Computed values

We ran PET-OMat-S (machine-learned potential) on C14 Laves phase NbFe2 (space group P63/mmc) (+1% biaxial strain in the (0001) plane) and found that its volume is 13.3 Å³ per atom. We ran HSE06 on ordered Ga0.25In0.75N (space group No. 156) and found that its calculated smallest direct gap is 0.998 eV.